DFT (r2SCAN) gives Rh3Zn2Ge (P-3m1) a total magnetic moment per atom of 0.0 μB per atom. DFT (r2SCAN) gives Ba2Rh5B4 (Fddd) a total magnetic moment per atom of 0.0 μB per atom. rev-vdW-DF2 gives Cs8BiTe (P4mm, #99) (remark: the magnetic order is undecided) a total magnetic moment per atom of 0.0 μB per atom. DFT (r2SCAN) gives ThIrZn (Pnma, #62) a total magnetic moment per atom of 0.0 μB per atom. DFT (r2SCAN) gives Pd3B (Pnma, #62) a total magnetic moment per atom of 0.0 μB per atom. DFT (r2SCAN) gives MgBe2N2 (P-3m1, #164) a total magnetic moment per atom of 0.0 μB per atom. DFT (r2SCAN) predicts that KPb4LaF12 (C2/m, #12) has a total magnetic moment per atom of 0.0 μB per atom. DFT (r2SCAN) gives AcRu2B2 (Fddd, #70) a total magnetic moment per atom of 0.0 μB per atom. r²SCAN+rVV10 gives calcite-type InBO3 a total magnetic moment per atom of 0.0 μB per atom. r²SCAN+rVV10 predicts that SrLaNi4 (F-43m, #216) has a total magnetic moment per atom of 0.0 μB per atom. r²SCAN+U gives LiMn2O4 (P2/m, #10) a total magnetic moment per atom of 0.0 μB per atom. DFT (r2SCAN) predicts that SrPaF7 (P2_1/m, #11) has a total magnetic moment per atom of 0.0 μB per atom. DFT (PBE) predicts that Zr2Mo3Re (R-3m, #166) has a total magnetic moment per atom of 0.0 μB per atom. DFT (r2SCAN) gives YPdAl2 (Cmcm, #63) a total magnetic moment per atom of 0.0 μB per atom. DFT (r2SCAN) predicts that Rb4CdO3 (Cc) has a total magnetic moment per atom of 0.0 μB per atom. r²SCAN+rVV10 predicts that LuPdPb (F-43m, #216) has a total magnetic moment per atom of 0.0 μB per atom. DFT (r2SCAN) gives Pd8P (Cmmm) a total magnetic moment per atom of 0.0 μB per atom. r²SCAN+rVV10 gives LiTl2InCl6 (Fm-3m, #225) a total magnetic moment per atom of 0.0 μB per atom. r²SCAN+rVV10 predicts that CsSrI3 (Pm-3m, #221) has a total magnetic moment per atom of 0.0 μB per atom. DFT (r2SCAN) predicts that Ca2YPd (Pnma, #62) has a total magnetic moment per atom of 0.1 μB per atom. r²SCAN+rVV10 gives K3CuO2 (I4/mmm, #139) a total magnetic moment per atom of 0.0 μB per atom. DFT (r2SCAN) gives HfZrO4 (P-4m2) a total magnetic moment per atom of 0.0 μB per atom. DFT (r2SCAN) predicts that BeAlB (F-43m, #216) has a total magnetic moment per atom of 0.0 μB per atom. DFT (r2SCAN) predicts that CrO3 (Ama2, #40) has a total magnetic moment per atom of 0.0 μB per atom. r²SCAN+rVV10 predicts that BeInGaTe4 (I-4) has a total magnetic moment per atom of 0.0 μB per atom. DFT (r2SCAN) predicts that Tl2CuAlF6 (Fm-3m, #225) has a total magnetic moment per atom of 0.0 μB per atom. HSE06+D3 predicts that BaSnI4 (C2/m, #12) has a total magnetic moment per atom of 0.0 μB per atom. r²SCAN+rVV10 predicts that ScInTe2 (P-3m1, #164) has a total magnetic moment per atom of 0.0 μB per atom. r²SCAN+U predicts that Na3FeO4 (C2/m, #12) (remark: the magnetic order is undecided) has a total magnetic moment per atom of 0.4 μB per atom. DFT (r2SCAN) predicts that KNaSiO3 (P2_1, #4) has a total magnetic moment per atom of 0.0 μB per atom. DFT (r2SCAN) gives Pd3As2Se2 (P-3m1, #164) a total magnetic moment per atom of 0.0 μB per atom. DFT (r2SCAN) predicts that α-NaFeO2-type SrHfN2 has a total magnetic moment per atom of 0.0 μB per atom.